Simulation summary

[r²SCAN+U] BaLaCoPdO6 in R-3: average volume per atom = 12.9 A^3/atom
[r2SCAN] BaFeCuAs₂ in P2₁/c, monoclinic: maximum atomic magnetic moment μ_max = 3.06 μB, saturation magnetic polarisation J_s = 0.00 T, modulus of the electron spin polarization P(E_F) = 0.0 %, magnetic energy difference ΔE = E_other − E_FM (lowest-energy other order) = -277 meV per magnetic atom